DFT results

Formula	Symmetry	System	Method	Electronic DOS in a window of about ±0.4 eV centered on the Fermi energy [states/eV per atom]
ZrTi2FeNi2	P21/m	-	DFT-PBE	0.738
RuCuAl₂	P4/mmm	-	DFT-r2SCAN	0.356
LaIrSi₃	I4mm	-	DFT-PBEsol	0.318
SnGe	P21/m	neutral Sn interstitial, 24-atom cell	DFT-PBE	0.251